compound	symmetry	functional	result	experimental value
SrMnSb$_{2}$	P4/nmm, No. 129	DFT (r2SCAN)	density 5.63 g/cm³; energy above competing phases 7 meV/atom; cohesive energy 3.29 eV/atom; states at Fermi level 0.16 per eV per atom	-
MgB2C2	Pnnm	r²SCAN+rVV10	density 2.54 g/cm³; energy above competing phases -113 meV/atom; cohesive energy 6.19 eV/atom	-
Ba$_{3}$Al$_{2}$P$_{4}$	Pnma, No. 62	DFT (r2SCAN)	density 3.97 g/cm³; energy above competing phases -14 meV/atom; cohesive energy 4.17 eV/atom	Ba3Al2P4 (orthorhombic): density = 4.042 g/cm³ (200 K, X-ray density)
TmZnGe	P6$_{3}$/mmc, No. 194	DFT (r2SCAN)	density 8.80 g/cm³; energy above competing phases -56 meV/atom; states at Fermi level 0.14 per eV per atom	-
Ag$_{2}$TeI$_{4}$	C2/m, No. 12	r²SCAN+rVV10	density 5.44 g/cm³; energy above competing phases 78 meV/atom; cohesive energy 2.22 eV/atom	-
LiBaBO$_{3}$	P2$_{1}$/c, No. 14	DFT (r2SCAN)	density 4.46 g/cm³; energy above competing phases -43 meV/atom; cohesive energy 5.89 eV/atom	-
LiNbO3-type MgSnO$_{3}$	-	DFT (r2SCAN)	density 5.70 g/cm³; cohesive energy 5.01 eV/atom	-
Cs$_{2}$HgAsBr$_{6}$	Fm$\bar{3}$m, No. 225	r²SCAN+rVV10	density 5.00 g/cm³; energy above competing phases 52 meV/atom; cohesive energy 2.53 eV/atom; states at Fermi level 0.19 per eV per atom	-